Calculated properties

DFT (r2SCAN) predicts that tetragonal CdMgSe$_{2}$ in I$\bar{4}$2d has a formation energy of -1.11 eV atom⁻¹. AM05 predicts that orthorhombic GaAlCoY in Cmc2$_{1}$ (remark: doubtful: it includes the strain energy of another functional's geometry) has a formation energy of -0.55 eV atom⁻¹. DFT-PBEsol gives tetragonal Al$_{2}$Pd$_{5}$Mg in I4/mmm a formation energy of -0.79 eV atom⁻¹. hybrid DFT (HSE06) predicts that monoclinic ZnAg$_{2}$Gd in C2/c (remark: doubtful: it includes the strain energy of another functional's geometry) has a formation energy of -0.22 eV atom⁻¹. SevenNet-0 (machine-learned potential) predicts that orthorhombic Pd$_{5}$Co$_{2}$Fe in Cmmm has a formation energy of 0.04 eV atom⁻¹. DFT-PBEsol predicts that trigonal Nb$_{2}$SrO$_{6}$ in P$\bar{3}$1m has a formation energy of -2.96 eV atom⁻¹. DFT (r2SCAN) predicts that PbBi2O6 in P-31m has a formation energy of -1.02 eV atom⁻¹. DFT (r2SCAN) gives orthorhombic Ca$_{2}$CdPBi in Cmc2$_{1}$ a formation energy of -0.91 eV atom⁻¹. DFT (r2SCAN) predicts that trigonal CrRuTlO$_{6}$ in P$\bar{3}$1c has a formation energy of -1.33 eV atom⁻¹. hybrid DFT (HSE06) predicts that hexagonal NiTe$_{2}$ in P6$_{3}$/mmc (remark: doubtful: it includes the strain energy of another functional's geometry) has a formation energy of -0.15 eV atom⁻¹. In experiments on NiTe2 (P-3m1), the formation enthalpy is -21 kcal/mol (298 K). DFT (r2SCAN) gives orthorhombic PtPdIr$_{2}$Ca$_{4}$N$_{4}$ in Fmmm a formation energy of -0.77 eV atom⁻¹. r2SCAN+SOC gives tetragonal ZnPd$_{6}$Ta in P4/mmm a formation energy of -0.49 eV atom⁻¹.